First-principles data

r²SCAN predicts that MnRh2SeO8 [P2/m] has a formation energy of -1.07 eV per atom. r²SCAN predicts that Ca₂ZnGe [Fm3̄m, cubic] has a formation energy of -0.49 eV per atom. LDA gives C₁₈H₁₂AuS₁₂ [P1̄, triclinic] a formation energy of 0.06 eV per atom. SevenNet-l3i5 (machine-learned potential) gives BaZn [Pnma, orthorhombic] (remark: doubtful: it relaxed to a cell whose proportions differ from the given one's by over 8%) a formation energy of -0.20 eV per atom. SevenNet-0 (machine-learned potential) gives ZnMoN₂ [P6̄m2, hexagonal] a formation energy of -0.04 eV per atom. r²SCAN gives Ba₂Mg₄Au₂ZnCd [P4mm, tetragonal] a formation energy of -0.42 eV per atom. RPA@r2SCAN predicts that NiInSn [R3m, rhombohedral] has a formation energy of 0.08 eV per atom. r2SCAN+rVV10 predicts that Ti₂Nb₆C₄AsP₃ [Cm, monoclinic] (remark: doubtful: it includes the strain energy of another functional's geometry) has a formation energy of -0.98 eV per atom. GGA-PBEsol predicts that SrCF [C2/m, monoclinic] has a formation energy of -1.93 eV per atom. WC predicts that VMoSi [Pnma] (remark: doubtful: it includes the strain energy of another functional's geometry) has a formation energy of -0.33 eV per atom. MS-B86bl predicts that C₂₈H₁₀F₈S₄ [P2₁/c, monoclinic] (remark: doubtful: it includes the strain energy of another functional's geometry) has a formation energy of -0.22 eV per atom. HSE06 predicts that Na₂YSbTe₄ [P2/m, monoclinic] has a formation energy of -1.03 eV per atom. rVV10 predicts that FeV2TeS5 [Cm] has a formation energy of -0.62 eV per atom. GGA-PBEsol gives Al₂SbAs [P6̄m2, hexagonal] a formation energy of -0.11 eV per atom. WC gives Hf₃Co₂Ni₂Si₅ [Pmm2, orthorhombic] (remark: doubtful: it includes the strain energy of another functional's geometry) a formation energy of -0.64 eV per atom. OFR2 gives ScV2B6 [P6/mmm] (P6/mmm order with 42% unlike pairs) a formation energy of -0.80 eV per atom.